DFT-r2SCAN gives interstitial I (I_i) diffusion in Ti2N (dititanium nitride) (space group No. 136) (at the highest saddle for diffusion along [001], I next to 6 Ti and 6 N) a lower vibrational energy ħω of I perpendicular to the migration path (host atoms fixed) of 28 meV and an upper local-mode energy ħω_⊥ of iodine transverse to the path (frozen host) of 34 meV.

DFT-r2SCAN gives the I_i defect in Ni3Al (trinickel aluminide) (space group No. 221) (another low site, I takes a site of Al and pushes that atom out, I next to 12 Ni, one Al atom moved from its own site to a site of Ni, host Ni displaced off the lattice sites, 0.04 Å from the nearest ideal Al site) (remark: run without spin, though r2SCAN would give the crystal moments) a ħω_min of the three I normal modes (frozen host) of 16 meV, a second-lowest of the three local vibrational mode energies of I (host atoms fixed) of 17 meV and an energy of the highest of the three local vibrational modes of I in a frozen host lattice of 20 meV.

DFT-r2SCAN predicts that I migration by the interstitial mechanism in Al (space group Fm-3m) (at rest I takes a site of Al and pushes that atom out, at the highest saddle for diffusion in three dimensions, I next to 6 Al, host Al displaced off the lattice sites) has a ħω_min of the three I normal modes (frozen host) of 13 meV, a second-lowest of the three local vibrational mode energies of I (host atoms fixed) of 14 meV and an energy of the highest of the three local vibrational modes of I in a frozen host lattice of 26 meV.